Calculated properties

1. aqueous conversion of [As(C3H3O4)(OH)2] (trigonal pyramidal, singlet, ligand bound by 1 carboxyl O, protonated at carboxyl O) to [As(C3H2O4)(OH)] (trigonal pyramidal, singlet, ligand bound by 2 carboxyl O), balanced by liquid water; ligand, in any protonation state: malonate: PBE0-D3(BJ)/SMD//B3LYP-D4 with no outer waters (remark: not checked against measurements) standard Gibbs energy change at 25 °C 13.0 kJ/mol
2. Mo(110) (clean surface), reaction MoO2Cl2 → MoO2Cl* + Cl* at a full inhibitor layer of butylamine (bound by BuNH2 → C4H10N* + ½ H2; 5.9 per nm²), in-plane cell area 1.54 nm²: r2SCAN+rVV10 (remark: the inhibitors move aside, over an unknown barrier) reacting Mo-Cl distance at the transition state (shorter of two) 2.60 Å, reacting Mo-Cl distance at the transition state (longer of two) 2.85 Å, reacting Mo-Mo distance at the transition state 2.81 Å
3. single gas-phase pair of neutral Ge and Sb atoms, lowest of the calculated electronic states: scalar-relativistic r2SCAN highest occupied orbital energy (0.3 Å apart) -2.31 eV, highest occupied orbital energy (0.35 Å apart) -2.32 eV, highest occupied orbital energy (0.4 Å apart) -1.19 eV, highest occupied orbital energy (0.45 Å apart) -2.51 eV, highest occupied orbital energy (0.5 Å apart) -2.34 eV, highest occupied orbital energy (0.6 Å apart) -2.38 eV
4. substitutional Pt atom in the top layer of Rh(111): rev-vdW-DF2 height of Pt above the clean surface's top atoms 0.07 Å, displacement of Pt from the lattice site 0.07 Å, distance from Pt to the nearest Rh 2.71 Å, Bader charge of Pt -0.32 e, largest displacement of a host atom 0.02 Å
5. O vacancy in a stack of orthorhombic Hf0.5Zr0.5O2 between TiN(111) electrodes, distance to the outermost electrode plane 1.4 Å, interface 2, neighbours: 2 Hf, 3 Ti, sheet density 6.3×10¹³ cm⁻²: HSE06 (remark: one site in one model; run without spin; not checked against measurements) formation energy at the electrode's Fermi level (against O2 molecules) 5.11 eV, scavenging energy to move this site's O into the electrode (negative if favourable) (between the electrode's inner atoms) 6.39 eV, scavenging energy to move this site's O into the electrode (negative if favourable) (in a vacancy of N that the electrode already has) 0.73 eV, energy to move this site's O to the nearer interface (negative if favourable) -0.38 eV
6. single gas-phase pair of neutral K and Hg atoms, lowest-lying state found, unrestricted orbitals: scalar-relativistic r2SCAN net number of unpaired spins (0.3 Å apart) 1, net number of unpaired spins (0.35 Å apart) 1, net number of unpaired spins (0.4 Å apart) 1, net number of unpaired spins (0.45 Å apart) 1, net number of unpaired spins (0.5 Å apart) 3, net number of unpaired spins (0.6 Å apart) 3
7. gas-phase reaction Ni(C5Me5)2 → Ni(C5Me5) + C5Me5: r2SCAN-D4//PBE0-D3(BJ) (remark: not checked against measurements; a ground state's spin is unsure) bond dissociation enthalpy at 298 K 369.5 kJ/mol
8. CpH adsorbed on Ir(211): r2SCAN+rVV10//rev-vdW-DF2 (remark: the same calculation in rev-vdW-DF2 missed its lab check on binding energies) harmonic free energy of adsorption at 10 Pa (200 °C) -2.34 eV, harmonic free energy of adsorption at 10 Pa (300 °C) -2.06 eV, harmonic free energy of adsorption at 10 Pa (400 °C) -1.78 eV